Computed values

r2SCAN+rVV10 run on ZrCl4(ads) on surface-fluorinated α-phase Al2O3(0001) with 15.3 bridging F per 100 Å², 0.73 intact molecules per nm² finished: shortest nonbonded Zr···F distance between adsorbate Zr and surface F = 3.93 Å, largest-magnitude change in Zr-Cl bond length on adsorption (signed) = 0.001 Å